Simulation summary

formula & space group & functional & net magnetic moment [μB per atom] \\
\hline
Pt3AgO & P2/m & DFT (r2SCAN) & 0.00 \\